Calculated properties

compound; space group; system; method; result
YLu3Zr2P6; Amm2; +0.75% biaxial strain in the (010) plane; r²SCAN; "largest Lu–ligand distance in the first coordination shell 2.797 Å; out-of-plane strain normal to (010) -0.180 %"
LuTaSe4; P2/c; -2% axial strain in the [010] direction; HSE; "largest Lu–ligand distance in the first coordination shell 3.002 Å; average Poisson strain 0.641 %"